DFT results

[LDA] Sc2GeTe (space group P63/mmc): volume per atom = 22 Å^3/atom
[r²SCAN] Cr1 La2 Ni1 O6 (space group R-3): formation energy = -2.8 eV/atom
[rSCAN] Ge1 K1 Mg3 P4 Rb1 (space group P2) (remark: doubtful: it includes the strain energy of another functional's geometry): formation energy = -0.6 eV/atom
[HSE] VCo3Zn2 (space group P4/mmm): volume per atom = 11 Å^3/atom
[r²SCAN] Cd1 Hg1 Se2 (space group Pmc21): calculated VBM–CBM gap = 0.2 eV
[GGA-PBEsol] Cu1 In2 (space group P4/nmm): direction-averaged Drude plasma frequency = 8.134 eV, ħω_p,ab = 8.427 eV, ħω_p,c = 7.514 eV, direction-averaged resistivity scaling figure of merit (ρ_0λ) = 9.494 10⁻¹⁶ Ω m², ρλ figure of merit for basal-plane transport = 8.882 10⁻¹⁶ Ω m², ρ_0 × λ (∥ c) = 11.01 10⁻¹⁶ Ω m²
[r²SCAN] Al1 Ta1 (space group P-6m2): mass per unit volume = 10.12 g/cm3, average nearest-neighbour interatomic distance = 2.859 Å, lattice constant a = 2.920 Å, c = 4.618 Å, average distance from the Ta site to its 12 nearest neighbors = 2.889 Å
[LDA] As1 Ba2 (space group I4/mmm), under biaxial strain of +3% in the (100) plane: density of states within about 0.2 eV of the Fermi energy = 0.652 states/eV per atom
[HSE] Ca1 Mg1 Se2 (space group Cmcm): formation energy = -1.7 eV/atom
[rVV10] Cu5Al3 (space group Cmmm): density of states within about 0.2 eV of the Fermi energy = 0.226 states/eV per atom
[r²SCAN] As1 N1 O1 (space group Cc): lowest zone-centre optic mode frequency (negative when imaginary) = 185.4 cm⁻¹, lattice thermal conductivity at 300 K, averaged over x, y and z = 28.92 W/(m·K), direction-averaged lattice contribution to the thermal conductivity at 300 K with every element isotopically pure = 28.93 W/(m·K)
[HSE] O2 Sr1 (space group Immm), at the lattice parameters of CaO2: average nearest-neighbour interatomic distance = 1.772 Å, average distance from the Sr site to its 8 nearest neighbors = 2.416 Å
[GGA-PBEsol] ZrV5C6 (space group P4/mmm): volume per atom = 9 Å^3/atom
[GGA-PBEsol] TiV4W (space group F-43m), +2% biaxial strain in the (001) plane, other dimensions held (remark: without LO-TO splitting): ω_max(Γ) = 372 cm⁻¹
[PBEsol+DMFT] Ca1 F6 Fe1 In1 (space group P312): largest paramagnetic-state d-shell local moment at long times = 4.840 μB, largest instantaneous d-shell moment m_inst = 4.856 μB
[HSE] Cd3 O8 Zn1 (space group R-3): volume per atom = 12 Å^3/atom